[HISS] an O vacancy near the interface of SiO2 on Si(001), 3.1 Å into the amorphous SiO2 from interface 2, at a site bonded to 2 Si, Fermi level at the VBM of Si, against O2 molecules (remark: one site in one model; the defect moves or rebonds away from this site; not checked against measurements): E_form(q = -1) = 9.03 eV, E_form(q = -2) = 11.73 eV